bare TiO2-terminated tetragonal SrTiO3(001) after adsorption of 5.0 HCl per nm², 1.21 nm² cell
functional: r2SCAN+rVV10
remark: a rebuilt layer, which a real surface needn't reach; from a provisional projection
mean ICOHP of the intact back bonds to Sr, Ti before the modification (surface O bonded to 1 H of the added atoms): -2.66 eV
mean ICOHP of the intact back bonds to Sr, Ti after the modification (surface O bonded to 1 H of the added atoms): -1.53 eV